Simulation summary

Q: What does r2SCAN on HSE06 geometries give for an aluminum–fluorine defect pair (AlTi–FO) in anatase TiO2 [I41/amd] (charge +1, spin 1/2, about C1 symmetry, nucleus: O with 1 Al at 1.94 Å and 2 Ti at 2.07 to 2.28 Å, with the most spin) (remark: a lower, rearranged state exists; in a test radical the isotropic part was over 25% off the all-electron value)?
A: The a_iso(¹⁷O) is -99.5 MHz and the electron–nuclear dipolar coupling constant T for ¹⁷O (A∥ = A_iso + 2T) is -123 MHz.